[rev-vdW-DF2] CH3CHCHC on Co(0001): shortest C–Co bond length between adsorbate and surface = 1.83 Å, longest C-C bond length in the adsorbate = 1.51 Å, longest carbon-hydrogen bond length in the adsorbate = 1.12 Å
[rev-vdW-DF2] CHCCHCC adsorbed on CoAl(110) exposing both Al and Co atoms: shortest C–Co bond length between adsorbate and surface = 1.84 Å, shortest C–Al bond length between adsorbate and surface = 2.13 Å, longest C-C bond length in the adsorbate = 1.44 Å, C–H bond length in the adsorbate = 1.10 Å